Simulation summary

Ag3PdNi (space group P2/m), at 16 GPa
functional: EAM (force field)
V/N: 14.1 A^3/atom

monoclinic KCdClBr2 (space group P21/m)
functional: r2SCAN
V/N: 30.9 A^3/atom

In2Se5S (space group P1), -1% uniaxial strain along [001]
functional: HSE06+D3(BJ)
calculated minimum vertical band gap: 1.502 eV
strain energy per atom: 0.246 meV/atom
uniaxial stress (tension positive): -0.308 GPa

monoclinic Sr3Al2As4 (space group C2/c)
functional: r2SCAN+D3(BJ)
static dielectric constant κ: 15.1

tetragonal AgAuAlGaSe4 (space group I-4)
functional: r2SCAN+rVV10
electron band mass: 0.09 m0

In5Al2P4As3 (space group R3m)
functional: PET-OMAD-S (machine-learned potential)
heat of formation: -0.26 eV atom⁻¹

CaHgBr2 (space group R-3m)
functional: PBEsol
V/N: 40.4 A^3/atom

BeCu2GeS4 (space group I-42m)
functional: PBEsol+D3
remark: doubtful
electron band mass: 0.40 m0